DFT results

Calculations on a single Mo adatom on Ta(110) with Ni in a quarter of its top layer with DFT (PBEsol) (remark: not checked against measurements; the added element's arrangement is assumed) yield a minimum activation energy for surface diffusion by hopping of 1.615 eV and a barrier for replacement of a surface-layer atom by the adatom (exchange process) of 0.265 eV.
Calculations on a full inhibitor layer of aniline (bound by aniline → C6H6N* + ½ H2) on bare Cu(110) (1.08 nm² cell, 3.7 molecules per nm²) with r2SCAN+rVV10 yield a mean surface-adsorbate N-Cu bond length of 1.98 Å, a mean surface-adsorbate C-Cu bond length of 2.29 Å, a mean Bader charge summed over the atoms of a molecule's largest adsorbed fragment of -0.53 e and a change in the cell's dipole moment from the uninhibited surface (positive if its positive end points outward) of 0.37 e Å.
With HSE06 hybrid DFT, we obtain for an interstitial O2 molecule in amorphous In-Ga-Zn oxide (In:Ga:Zn = 3:2:1) (mean over sites beside voids) (remark: a learned potential made the glass; not checked against measurements, and a related check on crystals missed) an effective correlation energy U_eff of 0.27 eV.
With DFT (PBEsol), we obtain for K_i migration in ordered Hf0.5Zr0.5O2 (Pc, no. 7) (an ordered alloy, path: the lowest for long-range travel along one line, charge +1) (remark: a rival form or path lies close; not checked against measurements) an activation volume for migration (positive when the barrier increases with pressure) of 2.1 Å3, a strain derivative of the migration barrier for biaxial strain in the (001) plane (tensile positive) of 67 meV/% and a change in migration barrier per unit tensile strain, uniaxial stress along [100] of 47 meV/%.
With PBEsol + Boltzmann transport with a constant mean free path, we obtain for Ir3Nb (Pm-3m, no. 221) (structure optimized with r2SCAN) (remark: not checked against measurements) a three-axis-averaged transverse orbital Δρ/ρ(0) at Bℓ = 100 T nm (ℓ the mean free path) of 0.51 %, a three-axis-averaged transverse orbital Δρ/ρ(0) at Bℓ = 1000 T nm (ℓ the mean free path) of 24 %, a three-axis-averaged longitudinal orbital magnetoresistance at Bλ = 100 T·nm of 0.072 % and a three-axis-averaged longitudinal orbital magnetoresistance at Bλ = 1000 T·nm of 1.4 %.
Calculations on a parallel bilayer of WSe2 sliding from AbA BcB to AbA CaC stacking (at -1% biaxial strain, sites lettered from the bottom, anions in capitals) with optB86b-vdW (remark: not checked against measurements; sensitive to the choice of valence shells) yield an interlayer cohesive energy of 24.77 meV Å⁻², a barrier to relative in-plane translation of the layers of 15.10 meV per unit cell, a sliding barrier per area ΔE/A of 1.637 meV Å⁻² and a theoretical shear strength for interlayer slip of 440 MPa.
Calculations on a Cl atom (bonded to Si, and to Mo of the surface; one of 4 alike) of intact adsorbed Si2Cl6 on adsorbate-free Mo(110) (coverage 0.89 × 10¹⁴ cm⁻²) with r2SCAN+rVV10 (remark: at best metastable, as a reacted form is lower) yield an interatomic distance between bonded Cl and Si atoms of 2.07 Å, a Cl(adsorbate)-Mo(surface) bond distance of 2.73 Å and a z coordinate relative to the highest non-hydrogen atom of the slab without adsorbate of 2.8 Å.
Calculations on polar orthorhombic (Pca21) HfO2 with N on 6.25% of the anion sites and compensating vacancies on 3.12% of the O sites (stress-free, Hf32O58N4 cell, uniform polarization reversal with oxygen crossing the cation planes, through Pbcm) with HSE06 on r2SCAN+rVV10 geometries (remark: not checked against measurements) yield a polarisation switching barrier of 219.3 meV per formula unit.